Computed values

formula, space group, case, method, remark, substitution energy E_sub [eV]
GeSi3, Pmma, "Ga replacing Si (Ga_Si) (site 3 of 3), 1 out of 24", LDA, doubtful: it includes the strain energy of another functional's geometry, 0.6
MgF2, Imma, "Zn substituting for Mg, 1 in 8", PBE+D4, doubtful: it includes the strain energy of another functional's geometry, 3.5
β-NaFeO2-type MgSiN2, -, "O replacing N (O_N) (site 1 of 2), 1 out of 16", LDA, -, 0.4
TiWAl6, C2/m, "In substituting for Al (next to 8 Al, 2 Ti and 2 W), 1 in 18", r2SCAN, -, 1.2
NbSnS2, P63/mmc, "In replacing Sn (In_Sn), 1 out of 8", r2SCAN, -, -0.2
In2GaAlO6, P-6m2, "Pb replacing In (Pb_In), 1 out of 6", PBE, doubtful: it includes the strain energy of another functional's geometry, 2.4
VZn3, Pm-3m, "In replacing Zn (In_Zn), 1 out of 24", LDA, -, 0.4
Hf2Sn2S3Se5, Pm, "Bi substituting for Se (site 2 of 5), 1 in 10", PBE, doubtful: it includes the strain energy of another functional's geometry, 1.0
Y2CH2, P-3m1, "Si replacing C (Si_C), 1 out of 6", SCAN, doubtful: it includes the strain energy of another functional's geometry, 1.0
MoC, P63/mmc, "In replacing Mo (In_Mo), 1 out of 18", PBEsol, -, 4.5
Ag3Zn2, R-3m, "Mg replacing Zn (Mg_Zn), 1 out of 14", PBE, -, -0.3
ZnSiN2, R3m, "Al substituting for Si, 1 in 7", SCAN, doubtful: it includes the strain energy of another functional's geometry, -0.9
cubic BaF2, -, "La replacing Ba (La_Ba), 1 out of 8", PBEsol, doubtful, 1.2
Cu2GaAlO4, P-3m1, "Sn replacing Ga (Sn_Ga), 1 out of 4", PBEsol, -, 2.9
Ga4As3P, P-43m, "S replacing P (S_P), 1 out of 4", LDA, doubtful, 0.3
HfWCN, P3m1, "Nb replacing Hf (Nb_Hf), 1 out of 9", PBE, -, 0.1
K2TaNbO6, R3m, "Ti replacing Nb (Ti_Nb), 1 out of 4", SevenNet-0+D3(BJ) (machine-learned potential), -, 0.2
WTaSe3Te, P3m1, "Fe substituting for W, 1 in 4", rev-vdW-DF2, -, 1.1
YSc3AlN5, Cm, "Si replacing N (Si_N) (next to 4 Sc and 2 Y), 1 out of 15", r2SCAN, -, 7.7
Si4Ge3C, R3m, "Ga replacing Si (Ga_Si) (site 2 of 2), +3% (111) epitaxial strain, dopant fraction 1/16", PBEsol, -, 0.2
CuAl5, Cmmm, "Co replacing Cu (Co_Cu), 1 out of 6", PBEsol, -, -0.6
Ti2SiGe, Pmmm, "In substituting for Si, 1 in 8", r2SCAN, -, 1.0
InGaAl2O6, R3, "Sn substituting for Al (site 2 of 2), 1 in 8", MACE-MPA-0 (machine-learned potential), -, 4.6
V3Al, Pm-3n, "Ga replacing Al (Ga_Al), 1 out of 8", r²SCAN+rVV10, doubtful: it includes the strain energy of another functional's geometry, -0.3